DFT results

## α-quartz SiO₂(0001) with a geminal silanol density of 9.7 nm⁻², etch step (*O)2SiCl2 + HCl(g) + H2O(g) → (*O)SiCl3 + *OH + H2O(g) (HCl breaking the Si-O back bond, with H2O as the proton's relay), 1.44 nm² slab model
RPBE//r2SCAN+rVV10 results
remark: not checked against measurements; a proton is already shared or passed in the adsorbed state
total binding energy of the two coadsorbed reactants relative to the free molecules and surface (negative if bound): -0.35 eV

## monoclinic HfO₂ in P2₁/c, No. 14, defect pair of N replacing O and Ta replacing Hf, charge -1, spin 1/2, on the O site with 4 Hf at a mean 2.20 Å, about C1 symmetry, nucleus: Hf with 6 O at 2.05 to 2.26 Å and 1 N at 2.12 Å, 3.34 Å from the atom with the most spin
PBEsol on HSE06 geometries results
remark: hardly checked against measurements for such a metal; the isotropic part lacks core polarization
isotropic component of the ¹⁷⁷Hf hyperfine tensor: 18.2 MHz
¹⁷⁷Hf dipolar HFC A_dip (A∥ = A_iso + 2A_dip): -0.41 MHz